{"formula": "monoclinic C16H10HgN4S4", "sg": "No. 5", "xc": "r2SCAN+rVV10", "average QTAIM atomic volume of Hg [Å^3]": 26.0, "average QTAIM atomic volume of C [Å^3]": 10.1, "average QTAIM atomic volume of N [Å^3]": 15.8, "average QTAIM atomic volume of H [Å^3]": 6.8, "average QTAIM atomic volume of S [Å^3]": 25.8}
{"formula": "tetragonal AlGaIr2Ni2Ti2", "sg": "No. 115", "xc": "r2SCAN meta-GGA", "average QTAIM atomic volume of Ti [Å^3]": 9.0, "average QTAIM atomic volume of Ni [Å^3]": 13.1, "average QTAIM atomic volume of Ir [Å^3]": 22.7, "average QTAIM atomic volume of Ga [Å^3]": 12.2, "average QTAIM atomic volume of Al [Å^3]": 5.9}
{"formula": "YZrNi2", "sg": "P21/m", "xc": "r2SCAN meta-GGA", "average QTAIM atomic volume of Y [Å^3]": 16.4, "average QTAIM atomic volume of Zr [Å^3]": 15.5, "average QTAIM atomic volume of Ni [Å^3]": 20.5}
{"formula": "monoclinic Al3BaPt2", "sg": "No. 12", "xc": "r2SCAN meta-GGA", "average QTAIM atomic volume of Ba [Å^3]": 26.5, "average QTAIM atomic volume of Pt [Å^3]": 36.5, "average QTAIM atomic volume of Al [Å^3]": 9.3}
{"formula": "MgPt5Au2", "sg": "I4/mmm", "xc": "r2SCAN meta-GGA", "average QTAIM atomic volume of Mg [Å^3]": 4.9, "average QTAIM atomic volume of Pt [Å^3]": 17.7, "average QTAIM atomic volume of Au [Å^3]": 16.4}
{"formula": "rhombohedral BaSSeSr", "sg": "No. 160", "xc": "r2SCAN+rVV10", "average QTAIM atomic volume of Ba [Å^3]": 27.4, "average QTAIM atomic volume of Sr [Å^3]": 19.7, "average QTAIM atomic volume of Se [Å^3]": 41.4, "average QTAIM atomic volume of S [Å^3]": 37.4}
{"formula": "orthorhombic Co5GaSc12", "sg": "No. 71", "xc": "r2SCAN meta-GGA", "average QTAIM atomic volume of Sc [Å^3]": 14.3, "average QTAIM atomic volume of Co [Å^3]": 27.0, "average QTAIM atomic volume of Ga [Å^3]": 36.7}
{"formula": "tetragonal Ge3Ir4La2P", "sg": "No. 115", "xc": "r2SCAN meta-GGA", "average QTAIM atomic volume of La [Å^3]": 19.9, "average QTAIM atomic volume of Ir [Å^3]": 21.3, "average QTAIM atomic volume of Ge [Å^3]": 14.5, "average QTAIM atomic volume of P [Å^3]": 15.1}
{"formula": "tetragonal AgO3Ta", "xc": "r2SCAN meta-GGA", "average QTAIM atomic volume of Ag [Å^3]": 16.6, "average QTAIM atomic volume of Ta [Å^3]": 8.8, "average QTAIM atomic volume of O [Å^3]": 11.8}
{"formula": "hexagonal CaCu2Si", "sg": "No. 194", "xc": "r2SCAN meta-GGA", "average QTAIM atomic volume of Ca [Å^3]": 14.5, "average QTAIM atomic volume of Cu [Å^3]": 17.5, "average QTAIM atomic volume of Si [Å^3]": 21.5}
{"formula": "rhombohedral La6O12Re", "sg": "No. 148", "xc": "r2SCAN meta-GGA", "average QTAIM atomic volume of La [Å^3]": 18.9, "average QTAIM atomic volume of Re [Å^3]": 10.0, "average QTAIM atomic volume of O [Å^3]": 15.0}
{"formula": "Hf2MnNi3", "sg": "P63/mmc", "xc": "r2SCAN meta-GGA", "average QTAIM atomic volume of Hf [Å^3]": 14.2, "average QTAIM atomic volume of Mn [Å^3]": 12.9, "average QTAIM atomic volume of Ni [Å^3]": 14.4}
{"formula": "monoclinic Cu2O5S", "sg": "No. 12", "xc": "r2SCAN meta-GGA", "average QTAIM atomic volume of Cu [Å^3]": 10.3, "average QTAIM atomic volume of S [Å^3]": 3.5, "average QTAIM atomic volume of O [Å^3]": 14.0}
{"formula": "monoclinic Ca4In5Sn2", "sg": "No. 10", "xc": "r2SCAN meta-GGA", "average QTAIM atomic volume of Ca [Å^3]": 15.4, "average QTAIM atomic volume of In [Å^3]": 34.2, "average QTAIM atomic volume of Sn [Å^3]": 34.1}
{"formula": "Sc4Ru3Au", "sg": "P4/mmm", "xc": "r2SCAN meta-GGA", "average QTAIM atomic volume of Sc [Å^3]": 10.2, "average QTAIM atomic volume of Ru [Å^3]": 23.2, "average QTAIM atomic volume of Au [Å^3]": 25.1}
{"formula": "monoclinic TaTe3V", "sg": "No. 12", "xc": "r2SCAN+rVV10", "average QTAIM atomic volume of Ta [Å^3]": 16.0, "average QTAIM atomic volume of V [Å^3]": 11.9, "average QTAIM atomic volume of Te [Å^3]": 33.6}
{"formula": "Y4GeAs3", "sg": "Pm-3m", "xc": "r2SCAN meta-GGA", "average QTAIM atomic volume of Y [Å^3]": 15.9, "average QTAIM atomic volume of Ge [Å^3]": 33.8, "average QTAIM atomic volume of As [Å^3]": 33.8}
{"formula": "orthorhombic FeSn3V12", "sg": "No. 47", "xc": "r2SCAN meta-GGA", "average QTAIM atomic volume of V [Å^3]": 12.5, "average QTAIM atomic volume of Fe [Å^3]": 16.5, "average QTAIM atomic volume of Sn [Å^3]": 21.6}
{"formula": "orthorhombic LiAuCm4O8", "sg": "No. 65", "xc": "r2SCAN meta-GGA", "average QTAIM atomic volume of Li [Å^3]": 3.4, "average QTAIM atomic volume of Au [Å^3]": 17.2, "average Bader volume of Cm [Å^3]": 16.9, "average QTAIM atomic volume of O [Å^3]": 13.0}
{"formula": "YCrF6", "sg": "C2/m", "xc": "r2SCAN+U+rVV10", "average QTAIM atomic volume of Y [Å^3]": 12.6, "average QTAIM atomic volume of Cr [Å^3]": 7.5, "average QTAIM atomic volume of F [Å^3]": 13.6}
{"formula": "cubic B6Ni21U2", "sg": "No. 225", "xc": "r2SCAN meta-GGA", "average QTAIM atomic volume of U [Å^3]": 17.0, "average QTAIM atomic volume of Ni [Å^3]": 10.2, "average QTAIM atomic volume of B [Å^3]": 7.4}
{"formula": "rhombohedral Ge4SeSnTe4", "sg": "No. 160", "xc": "r2SCAN+rVV10", "average QTAIM atomic volume of Sn [Å^3]": 24.7, "average QTAIM atomic volume of Ge [Å^3]": 20.9, "average QTAIM atomic volume of Te [Å^3]": 33.6, "average QTAIM atomic volume of Se [Å^3]": 29.6}
{"formula": "Ba2YbAmO6", "sg": "C2/m", "xc": "r2SCAN meta-GGA", "average QTAIM atomic volume of Ba [Å^3]": 23.4, "average QTAIM atomic volume of Yb [Å^3]": 11.9, "average QTAIM atomic volume of Am [Å^3]": 14.1, "average QTAIM atomic volume of O [Å^3]": 14.3}
{"formula": "RhAu3Zn7", "sg": "Cmcm", "xc": "r2SCAN meta-GGA", "average QTAIM atomic volume of Rh [Å^3]": 17.1, "average QTAIM atomic volume of Au [Å^3]": 20.6, "average QTAIM atomic volume of Zn [Å^3]": 12.8}
{"formula": "Li7P3S11", "sg": "P-1", "xc": "r2SCAN meta-GGA", "average QTAIM atomic volume of Li [Å^3]": 3.9, "average QTAIM atomic volume of P [Å^3]": 10.4, "average QTAIM atomic volume of S [Å^3]": 33.4}
{"formula": "monoclinic FFeMoO4", "sg": "No. 15", "xc": "r2SCAN+U", "average QTAIM atomic volume of Fe [Å^3]": 7.4, "average QTAIM atomic volume of Mo [Å^3]": 11.0, "average QTAIM atomic volume of O [Å^3]": 16.7, "average QTAIM atomic volume of F [Å^3]": 15.2}
{"formula": "tetragonal BiLa4Te7", "sg": "No. 115", "xc": "r2SCAN+rVV10", "average QTAIM atomic volume of La [Å^3]": 22.8, "average QTAIM atomic volume of Bi [Å^3]": 32.6, "average QTAIM atomic volume of Te [Å^3]": 37.2}
{"formula": "orthorhombic AgF2", "sg": "No. 64", "xc": "r2SCAN meta-GGA", "average QTAIM atomic volume of Ag [Å^3]": 15.5, "average QTAIM atomic volume of F [Å^3]": 13.2}
{"formula": "monoclinic CuFe2Pd8", "sg": "No. 12", "xc": "r2SCAN meta-GGA", "average QTAIM atomic volume of Fe [Å^3]": 10.5, "average QTAIM atomic volume of Pd [Å^3]": 15.6, "average QTAIM atomic volume of Cu [Å^3]": 11.6}
{"formula": "rhombohedral Hf3MgNi8", "sg": "No. 160", "xc": "r2SCAN meta-GGA", "average QTAIM atomic volume of Mg [Å^3]": 5.4, "average QTAIM atomic volume of Hf [Å^3]": 13.9, "average QTAIM atomic volume of Ni [Å^3]": 13.9}
{"formula": "trigonal FeO6Pt2", "sg": "No. 162", "xc": "r2SCAN meta-GGA", "average QTAIM atomic volume of Fe [Å^3]": 8.1, "average QTAIM atomic volume of Pt [Å^3]": 11.8, "average QTAIM atomic volume of O [Å^3]": 10.7}
{"formula": "triclinic Ba2GaLaTe5", "sg": "No. 2", "xc": "r2SCAN+rVV10", "average QTAIM atomic volume of Ba [Å^3]": 29.0, "average QTAIM atomic volume of La [Å^3]": 23.6, "average QTAIM atomic volume of Ga [Å^3]": 16.9, "average QTAIM atomic volume of Te [Å^3]": 46.3}